r2SCAN gives Mn3GeP4 in Cm a formation energy from the elements of -0.23 eV atom⁻¹.